{"compound": "Cr₂NbSe₆", "space_group": "No. 12", "system": "neutral selenium vacancy (V_Se) (next to 3 Cr), supercell of 27 atoms", "method": "r2SCAN+rVV10", "mean outward shift of the defect site's first shell of neighbours [Å]": 0.199, "largest shift of a host atom [Å]": 0.225}
{"compound": "Ac₂SH₄", "space_group": "No. 166", "system": "neutral hydrogen vacancy (V_H) (11-fold site), supercell of 49 atoms", "method": "DFT (PBEsol)", "mean outward shift of the defect site's first shell of neighbours [Å]": -0.010, "largest shift of a host atom [Å]": 0.074}
{"compound": "Ga₅InAs₃Sb₃", "space_group": "No. 25", "system": "neutral arsenic vacancy (V_As) (site 3 of 3), supercell of 24 atoms", "method": "r2SCAN meta-GGA", "mean outward shift of the defect site's first shell of neighbours [Å]": -0.021, "largest shift of a host atom [Å]": 0.629}
{"compound": "GaLa₅Te₈", "space_group": "No. 82", "system": "neutral tellurium vacancy (V_Te) (site 1 of 2), supercell of 28 atoms", "method": "DFT (PBEsol)", "mean outward shift of the defect site's first shell of neighbours [Å]": 0.020, "largest shift of a host atom [Å]": 0.464}